Calculations on CHC(C)C(CH3)CO* on Ru(10-15) with optB88-vdW//rev-vdW-DF2 (remark: the same calculation in rev-vdW-DF2 missed its lab check) yield a formation energy (against CH4(g), H2O(g) and H2(g)) of 5.04 eV.